First-principles data

When Ta3Mo3Al2C4 (P-3m1) is calculated with PET-OMat-S (machine-learned potential), the lowest zone-center optical phonon frequency (negative if imaginary) is 50.25 1/cm. We ran PET-MAD-S 1.6 (machine-learned potential) on Sr2Au4ZnAgAl4 (C2/m) and found that its lowest zone-center optical phonon frequency (negative if imaginary) is 38.87 1/cm. When cubic Pt3Al (-2.4% biaxial strain in the (001) plane) is calculated with PET-OMAD-S (machine-learned potential), the lowest zone-center optical phonon frequency (negative if imaginary) is 105.3 1/cm. We ran DFT-PBEsol on AgLa2Y (P4/mmm) and found that its lowest zone-center optical phonon frequency (negative if imaginary) is 19.80 1/cm. We ran DFT-PBEsol on Ba2ZrNbO6 (Fm-3m) and found that its lowest zone-center optical phonon frequency (negative if imaginary) is 104.9 1/cm, its λep is 0.181 and its electron MFP at room temperature is 15.35 nm. When LuScIn2N4 (R-3m) is calculated with DFT-PBEsol, the lowest zone-center optical phonon frequency (negative if imaginary) is 74.23 1/cm, the orientationally averaged electronic relative permittivity εr,∞ is 9.065, the average κL at room temperature is 8.371 W/m-K, the in-plane (⊥ c) lattice thermal conductivity at room temperature is 9.560 W/m-K, the κL,c(300 K) is 5.994 W/m-K and the direction-averaged lattice contribution to the thermal conductivity at room temperature with every element isotopically pure is 8.380 W/m-K. We ran DFT-PBEsol on ordered SnSe0.5S1.5 (R-3m) (-2.4% biaxial strain in the (0001) plane) and found that its lowest zone-center optical phonon frequency (negative if imaginary) is 50.31 1/cm. We ran DFT-PBEsol on Li2CaOTe (P4/mmm) and found that its lowest zone-center optical phonon frequency (negative if imaginary) is 92.57 1/cm, its orientationally averaged electronic relative permittivity εr,∞ is 5.974 and its mean long-wavelength refractive index is 2.444. We ran MACE-MPA-0 (machine-learned potential) on Mg2Hf4CN (P-3m1) and found that its lowest zone-center optical phonon frequency (negative if imaginary) is 22.51 1/cm. When 4H-elemental silver (P63/mmc) (-2% biaxial strain in the (0001) plane) is calculated with DFT-r2SCAN, the lowest zone-center optical phonon frequency (negative if imaginary) is 45.73 1/cm. We ran PET-OMat-S (machine-learned potential) on Li4SrSb2 (R-3m) (+4.5% shear strain between [1-100] and [0001]) and found that its lowest zone-center optical phonon frequency (negative if imaginary) is 62.70 1/cm. When CuGeAsSe (R3m) is calculated with DFT (LDA), the lowest zone-center optical phonon frequency (negative if imaginary) is 53.73 1/cm. We ran DFT-PBEsol on SrMnGe (P4/nmm) (-2% uniaxial strain along [001]) and found that its lowest zone-center optical phonon frequency (negative if imaginary) is 84.48 1/cm. We ran MACE-MPA-0 (machine-learned potential) on Y2ScAg3O6 (C2/m) and found that its lowest zone-center optical phonon frequency (negative if imaginary) is 38.58 1/cm. We ran DFT-PBEsol on Sn3Pb3S2Se4 (C2) (+0.5% biaxial strain in the (010) plane) and found that its lowest zone-center optical phonon frequency (negative if imaginary) is 21.46 1/cm. When InB3N4 (P-43m) is calculated with DFT-PBEsol, the lowest zone-center optical phonon frequency (negative if imaginary) is 271.3 1/cm, the orientationally averaged electronic relative permittivity εr,∞ is 5.659, the average κL at room temperature is 15.86 W/m-K, the direction-averaged lattice contribution to the thermal conductivity at room temperature with every element isotopically pure is 16.01 W/m-K, the mean long-wavelength refractive index is 2.379 and the birefringence n∥ − n⊥ relative to the optic axis is 0.000.